Calculated properties

Within vdW-DF2, a neutral Ni vacancy in NiAg2Zn5 (I4/mmm) (32-atom cell, from the pure elements) (remark: doubtful: it includes the strain energy of another functional's geometry) is found to have a formation energy E_f of 0.1 eV.
Within DFT-HSE06, the neutral Ge_{Ti} defect (15-fold site) in Ti3GeN (#63) (30-atom cell, chemical potentials of the pure elements) (remark: doubtful: it includes the strain energy of another functional's geometry) is found to have a formation energy E_f of 4.0 eV.